Computed values

Au at the Σ3 (112)[1-10] symmetric tilt grain boundary in fcc Cu, one solute atom per 0.63 nm² by PBEsol (remark: only its sign in r2SCAN was checked against measurements) -> Rice-Wang change in work of separation per solute atom, solute left in its as-cleaved position (negative if embrittling) -0.26 eV
interfacial Ru replacing Ni in the CSL-matched interface of bcc Ta(110) with NiAl(110), area per solute 0.70 nm², surface cell ratio 2:3, relative rotation 0°, residual Ta strain 0.1% / 0.1% by r2SCAN (remark: this method missed its lab check; an idealized interface, with no sites tried inside the Ta; the conductor would break within itself first) -> Rice-Wang change in cleavage work per impurity atom (negative when embrittling), impurity left on the Ta side of the cleaved interface 1.13 eV, areal change in interface separation energy caused by the solute, solute left on the Ta surface 0.26 J m-2
In at the coincidence interface between Ru(0001) and bcc Ta(110), area per solute 0.76 nm², surface cell ratio 6:5, relative rotation 19.5°, residual Ta strain 0.2% / -1.8% by RPBE (remark: the same calculation in r2SCAN missed its lab check; an idealized interface, with no sites tried inside the Ta; the conductor would break within itself first) -> Rice-Wang change in cleavage work per impurity atom (negative when embrittling), impurity left on the Ta side of the cleaved interface -1.30 eV
Mn substituting for Co at the Σ9 (221)[1-10] symmetric tilt grain boundary in fluorite CoSi2, areal solute density 1/1.27 nm⁻² by PBEsol (remark: not checked against measurements; a lower, rearranged form isn't counted; the fracture surfaces are metastable) -> Rice-Wang change in work of separation per solute atom, solute left in its as-cleaved position (negative if embrittling) 0.56 eV
silver at the Σ3 (112)[1-10] symmetric tilt grain boundary in fcc iridium, areal solute density 1/0.72 nm⁻² by r2SCAN (remark: only its sign was checked against measurements) -> Rice-Wang change in work of separation per solute atom, solute left in its as-cleaved position (negative if embrittling) -0.52 eV, ΔW_sep (solute at its as-cleaved surface site) -0.12 J m-2
Cu_W substitutional defect at the coincidence-site interface of tetragonal-phase WSi2(110) and Ta-terminated WC-structured TaN(0001), solute coverage 1 atom per 0.71 nm², 4:9 coincidence cell, 0.2° rotation, TaN strained 3.1% and 2.3% by RPBE (remark: the same calculation in r2SCAN missed its lab check; an idealized interface, with no sites tried inside the TaN; the conductor would break within itself first) -> change in Griffith work of interfacial separation per solute atom (Rice-Wang, negative if embrittling), solute on the TaN fracture surface 0.08 eV
Ti→W substitution at the coincident-site-lattice interface of C54 TiSi2(001) and Ru(0001), interface of 1:3 surface cells with one solute atom in each 0.79 nm², lattices rotated 29.9° relative to each other, Ru strain components 2% and 1.4%, shortest cell edge a and longest c by RPBE (remark: the same calculation in r2SCAN missed its lab check; an idealized interface, with no sites tried inside the Ru; the conductor would break within itself first) -> change in Griffith work of interfacial separation per solute atom (Rice-Wang, negative if embrittling), solute on the TiSi2 fracture surface 0.00 eV
B-on-Si substitution at the tetragonal-MoSi2(110)/α-quartz-SiO2(0001) coincidence interface, O-terminated on the SiO2 side, solute coverage 1 atom per 1.59 nm², 9:7 coincidence cell, 19° rotation, SiO2 strained 4.4% and 4% by r2SCAN (remark: this method missed its lab check; an idealized interface, with no sites tried inside the SiO2; the partner has distorted; the fracture surfaces are metastable; a lower, rearranged form isn't counted; the conductor would break within itself first; the bare oxygen-rich face may have a lower form) -> change in Griffith work of interfacial separation per solute atom (Rice-Wang, negative if embrittling), solute on the MoSi2 fracture surface 0.16 eV, change in interfacial work of separation ΔW_sep per area, solute on the MoSi2 side after fracture 0.02 J m-2
Li at the Σ3 (111)[1-10] symmetric tilt grain boundary in bcc Mo, one solute atom per 0.69 nm² by r2SCAN (remark: only its sign was checked against measurements) -> solute-induced change in the work of separation per solute atom in the Rice-Wang model, lowest-energy site on either fracture surface (negative = embrittling) -1.56 eV, segregation-induced change in ideal work of fracture per unit area, solute at its most stable site on either fracture surface -0.36 J m-2
H atom in an interstitial site at the Σ5 (310) symmetric tilt grain boundary with tilt axis [001] in fluorite NiSi2, areal solute density 1/0.92 nm⁻² by PBEsol (remark: not checked against measurements; the fracture surfaces are metastable; the cut leaves faces that lie above the crystal's plain ones) -> solute-induced change in the work of separation per solute atom in the Rice-Wang model, lowest-energy site on either fracture surface (negative = embrittling) -1.06 eV
Ag segregant at the N-terminated Ru(0001)/TiN(111) coincidence interface, solute coverage 1 atom per 1.01 nm², 16:13 coincidence cell, 13.9° rotation, TiN strained 0.3% and 0.3% by PBEsol (remark: the same calculation in r2SCAN missed its lab check; an idealized interface, with no sites tried inside the TiN) -> Rice-Wang change in cleavage work per impurity atom (negative when embrittling), impurity left on the Ru side of the cleaved interface -1.05 eV
Si substitution for Al at the Al-terminated θ-CuAl2(001) ∥ Ta-terminated WC-type TaN(0001) CSL interface, solute coverage 1 atom per 1.08 nm², 3:15 coincidence cell, 15° rotation, TaN strained 0.1% and -3.7% by r2SCAN (remark: this method missed its lab check; an idealized interface, with no sites tried inside the TaN; may depend strongly on the coverage; the host has moments that may be an artifact; the conductor would break within itself first; the fracture surfaces are metastable) -> change in Griffith work of interfacial separation per solute atom (Rice-Wang, negative if embrittling), solute on the TaN fracture surface -0.61 eV, change in interfacial work of separation ΔW_sep per area, solute on the TaN side after fracture -0.09 J m-2
zirconium at the coincidence-lattice interface of rhodium (111) with the nitrogen-terminated (111) face of TiN, solute coverage 1 atom per 1.00 nm², 16:13 coincidence cell, 13.9° rotation, TiN strained -0.4% and -0.4% by PBEsol (remark: the same calculation in r2SCAN missed its lab check; an idealized interface, with no sites tried inside the TiN) -> Rice-Wang change in cleavage work per impurity atom (negative when embrittling), impurity left on the Rh side of the cleaved interface 1.49 eV
Mg at the Σ7 symmetric tilt GB with (321) boundary plane and [-111] rotation axis in fcc Rh, areal solute density 1/0.81 nm⁻² by RPBE (remark: only its sign in r2SCAN was checked against measurements) -> Rice-Wang change in work of separation per solute atom, solute left in its as-cleaved position (negative if embrittling) -0.19 eV
Al substituting for Co at the coincidence interface of Si-terminated CoSi2(111) with bcc Ta(110), area per solute 1.22 nm², surface cell ratio 5:8, relative rotation 24.7°, residual Ta strain 0.5% / -1.5% by r2SCAN (remark: this method missed its lab check; an idealized interface, with no sites tried inside the Ta; the conductor would break within itself first) -> Rice-Wang change in cleavage work per impurity atom (negative when embrittling), impurity left on the Ta side of the cleaved interface -0.26 eV, areal change in interface separation energy caused by the solute, solute left on the Ta surface -0.03 J m-2
Sb substituting for Si at the coincidence interface of Si-terminated CoSi2(111) with two sheets of graphene, one solute atom per 1.10 nm², matched at 3:7 surface cells, rotated by 10.9°, graphene strained by 0.1% and 0.1% by rev-vdW-DF2 (remark: the same calculation in r2SCAN missed its lab check; an idealized interface, with no sites tried inside the graphene) -> change in Griffith work of interfacial separation per solute atom (Rice-Wang, negative if embrittling), solute on the CoSi2 fracture surface -0.16 eV
Ag substituting for Ti at the (113) twin boundary in C54 TiSi2, one solute atom per 0.72 nm², with a the shortest axis and c the longest by r2SCAN (remark: not checked against measurements; may depend strongly on the coverage; the fracture surfaces are metastable) -> Rice-Wang change in work of separation per solute atom, solute left in its as-cleaved position (negative if embrittling) -0.45 eV, ΔW_sep (solute at its as-cleaved surface site) -0.10 J m-2, surface binding energy of the solute with respect to a substitutional site in bulk TiSi2, solute left in place on cleavage, negative for binding -2.05 eV
magnesium at the coincidence-lattice interface of iridium (111) with the tantalum-terminated (0001) face of WC-type TaN, solute coverage 1 atom per 1.02 nm², 16:13 coincidence cell, 13.9° rotation, TaN strained 2.7% and 2.7% by r2SCAN (remark: this method missed its lab check; an idealized interface, with no sites tried inside the TaN; the host has moments that may be an artifact; the conductor would break within itself first) -> change in Griffith work of interfacial separation per solute atom (Rice-Wang, negative if embrittling), solute on the TaN fracture surface 0.19 eV, change in interfacial work of separation ΔW_sep per area, solute on the TaN side after fracture 0.03 J m-2
Al substituting for Ti at the Σ3 (112)[1-10] symmetric tilt grain boundary in rock-salt TiN, areal solute density 1/0.88 nm⁻² by PBEsol (remark: not checked against measurements) -> solute-induced change in the work of separation per solute atom in the Rice-Wang model, lowest-energy site on either fracture surface (negative = embrittling) -0.13 eV
O solute at the CSL-matched Cu(111)‖W(110) interface, area per solute 1.11 nm², surface cell ratio 10:8, relative rotation 5.3°, residual W strain -0.3% / -2.3% by RPBE (remark: the same calculation in r2SCAN missed its lab check; an idealized interface, with no sites tried inside the W; the conductor would break within itself first) -> Rice-Wang change in cleavage work per impurity atom (negative when embrittling), impurity left on the Cu side of the cleaved interface -0.28 eV
interfacial Zr at coincident Cu(111)/3C-SiC(-1-1-1) (C-terminated), solute coverage 1 atom per 0.72 nm², 13:9 coincidence cell, 13.9° rotation, SiC strained -1.4% and -1.4% by r2SCAN (remark: this method missed its lab check; an idealized interface, with no sites tried inside the SiC; includes a transfer of charge that parted faces wouldn't have) -> change in Griffith work of interfacial separation per solute atom (Rice-Wang, negative if embrittling), solute on the SiC fracture surface -1.47 eV, change in interfacial work of separation ΔW_sep per area, solute on the SiC side after fracture -0.33 J m-2
Cl at the coincidence boundary between Ru (0001) and WC-prototype TaN (0001) terminated by Ta, solute coverage 1 atom per 1.01 nm², 16:13 coincidence cell, 13.9° rotation, TaN strained 2.2% and 2.2% by PBEsol (remark: the same calculation in r2SCAN missed its lab check; an idealized interface, with no sites tried inside the TaN; the conductor would break within itself first) -> Rice-Wang change in cleavage work per impurity atom (negative when embrittling), impurity left on the Ru side of the cleaved interface -4.75 eV
interstitial H at the coherent interface of C54 TiSi2(001) with O-terminated α-quartz SiO2(0001), solute density one per 0.59 nm², 1:1 coincidence cell, 0.1° rotation, SiO2 strained by -2.9% and -3.4%, cell setting with a shortest and c longest by r2SCAN (remark: this method missed its lab check; an idealized interface, with no sites tried inside the SiO2; the fracture surfaces are metastable; the host has moments that may be an artifact; the conductor would break within itself first; the bare oxygen-rich face may have a lower form) -> change in Griffith work of interfacial separation per solute atom (Rice-Wang, negative if embrittling), solute on the TiSi2 fracture surface -1.02 eV, change in interfacial work of separation ΔW_sep per area, solute on the TiSi2 side after fracture -0.28 J m-2
W substituting for Si at the coincidence interface of Si-terminated CoSi2(111) with Ru(0001), one solute atom per 0.86 nm², matched at 7:13 surface cells, rotated by 5.2°, Ru strained by 2% and 2% by PBEsol (remark: the same calculation in r2SCAN missed its lab check; an idealized interface, with no sites tried inside the Ru; the conductor would break within itself first) -> change in Griffith work of interfacial separation per solute atom (Rice-Wang, negative if embrittling), solute on the CoSi2 fracture surface -0.28 eV